Crystal; Symmetry; Case; Functional; Remark; Result
SrRhZn; -; (100) surface slab, roughly 9 angstroms thick, using the ordered phase's crystallographic axes; r²SCAN; -; work function Φ 3.03 eV
trigonal Hf2Ta2SSe7; P3m1; point defect Ta_{i}⁰, calculated in a cell of 36 atoms; r2SCAN+D3(BJ); -; density of states within about 0.4 eV of the Fermi energy 0.468 states/eV per atom
(110)-oriented cubic K2MnH6 surface; Fm-3m; film 11.4 angstroms in thickness; PBEsol; -; maximum local spin moment 2.479 Bohr magnetons
brownmillerite Ca2Al2O5; -; point defect Rh_{Al} (4-fold site), sublattice concentration 1/8; ωB97X; -; "calculated energy gap between occupied and unoccupied states 7.423 eV; total spin moment per cell 2 Bohr magnetons; maximum local spin moment 1.387 Bohr magnetons"
BaCu3O4; Cmmm; V substituting for Cu (site 1 of 2), 1 in 12; PBEsol; -; "lattice constant a 5.505 Å; cell length b 10.91 Å; c 3.952 Å; average distance from the dopant site to its 4 nearest neighbors 1.842 Å; per-atom volume change ΔV/V_0 0.867 %"
triclinic SrAu3Sn2; P-1; point defect V_{Sn}⁰ (7-fold site), calculated in a cell of 24 atoms; r²SCAN; -; "average nearest-neighbor outward relaxation at the defect site -0.087 Å; maximum atomic displacement in the host lattice 0.380 Å"
tetragonal InAsS4; I-4; point defect Zn_{In}, sublattice concentration 1/5; vdW-DF-C09; doubtful: it includes the strain energy of another functional's geometry; substitutional energy 0.83 eV
monoclinic Cu2In2Sb; C2/m; -; PBEsol; -; cell volume per atom 20.2 A^3/atom
cubic BaSrZnSeO6; F-43m; -; BEEF-vdW; doubtful: the cell and its end members may not have kept one structure; mixing enthalpy with respect to Fm-3m Ba2ZnSeO6 and Fm-3m Sr2ZnSeO6 8.389 meV per atom
Y8PSe4S3; R-3m; neutral S vacancy, 32-atom cell, from the pure elements; PET-OMat-S (machine-learned potential); -; formation energy 4.37 eV
CrFe4Ir; F-43m; -; AM05; doubtful; "density of states within about 0.4 eV of the Fermi energy 0.979 states/eV per atom; spin polarization around the Fermi energy -5.67 %; maximum local spin moment 2.716 Bohr magnetons"
monoclinic MnNiS4; C2/m; free-standing 2D crystal, N = 2 layers; r2SCAN+rVV10; -; "density of states within about 0.2 eV of the Fermi energy 0.143 states/eV per atom; maximum local spin moment 3.021 Bohr magnetons"
TaNb2VS10; Pm; -; rVV10; doubtful: the cell and its end members may not have kept one structure; mixing enthalpy with respect to Pm Nb3VS10 and Pm Ta3VS10 0.187 meV per atom
Mo12Sn3Pb; Fm-3; -; r²SCAN; -; ΔH_f 0.15 eV atom⁻¹
CuHg2GaTe2S2; C2; -; TM; doubtful: it includes the strain energy of another functional's geometry; mixing enthalpy with respect to I-42m CuHg2GaS4 and I-42m CuHg2GaTe4 13.24 meV per atom
rhombohedral Ba2BiTaO6; R-3; point defect La_{Ba}, sublattice concentration 1/8; PBEsol; -; substitutional energy 0.22 eV
CaF2-type PtAl2; -; point defect Co_{Al}, sublattice concentration 1/16; r²SCAN; -; "lattice constant a 5.894 Å; average distance from the dopant site to its 4 nearest neighbors 2.542 Å; per-atom volume change ΔV/V_0 -0.500 %"
body-centered cubic W; -; point defect Bi_{W}, sublattice concentration 1/32; revTPSS; -; density of states within about 0.4 eV of the Fermi energy 0.489 states/eV per atom
WSnS4; Cm; -; rVV10; -; ΔH_f -0.42 eV atom⁻¹
orthorhombic SrCaGa2; Amm2; -; r²SCAN; doubtful: it includes the strain energy of another functional's geometry; ΔH_f -0.47 eV atom⁻¹
monoclinic MoF5; C2/c; point defect V_{F}⁰ (site 2 of 3), calculated in a cell of 36 atoms; r2SCAN+rVV10; doubtful; maximum local spin moment 1.052 Bohr magnetons
(001)-oriented monoclinic AgBO2 surface; C2/c; film 3.8 angstroms in thickness; HSE12; -; calculated lowest direct bandgap 5.036 eV
Sc3NiAl3Si2; -; (10-10) surface slab, ~11 Å thick, indexed on the ordered crystal's axes, outermost Sc replaced by Y; HSE06; -; work function Φ 2.79 eV
monoclinic CaCu12; C2/m; point defect V_{Cu}⁰ (site 2 of 3), 26-site supercell, μ_Ca at the Ca-rich limit; HSE06; doubtful: it includes the strain energy of another functional's geometry; formation energy 0.70 eV
triclinic Cr5WOs2S8; P1; -; MACE-MPA-0 (machine-learned potential); -; ΔH_f -0.31 eV atom⁻¹
orthorhombic Zr2TiSiO8; Cmm2; point defect V_{Zr}⁰ (site 2 of 2), calculated in a cell of 48 atoms; WC; -; "total spin moment per cell 4 Bohr magnetons; maximum local spin moment 0.691 Bohr magnetons"
tetragonal Co2HfSi2; I4/mmm; point defect In_{Si}, sublattice concentration 1/10; PBEsol; -; substitutional energy 3.23 eV
Mg2AgPd3Zn2; Fmmm; -; PBEsol; -; "theoretical density 8.472 g/cm^3; mean nearest-neighbor separation 2.704 Å; lattice constant a 7.061 Å; cell length b 8.192 Å; c 8.220 Å; Ag–neighbour distance averaged over the 12 closest atoms 2.771 Å"
cubic Ni6Zn2C; Fm-3m; point defect Al_{Zn}, sublattice concentration 1/8; r²SCAN; doubtful; substitutional energy -0.99 eV
rhombohedral LaSc2AlO6; R3; -; PBEsol; doubtful; CBM effective mass 3.71 m_0
tetragonal RuPt4Cu2Al; P4/mmm; point defect Al_{Cu}⁰ (next to 4 Al and 8 Pt), calculated in a cell of 32 atoms; r²SCAN; -; density of states within about 0.4 eV of the Fermi energy 0.849 states/eV per atom
orthorhombic SnSi5C4Ge2; Pmm2; point defect V_{C}⁰ (site 1 of 4), calculated in a cell of 48 atoms; r²SCAN; -; "average nearest-neighbor outward relaxation at the defect site -0.282 Å; maximum atomic displacement in the host lattice 1.840 Å"